r²SCANh gives Dy1 N1 O4 (space group No. 39) (remark: without LO-TO splitting) a top zone-centre optical mode of 1701 cm⁻¹.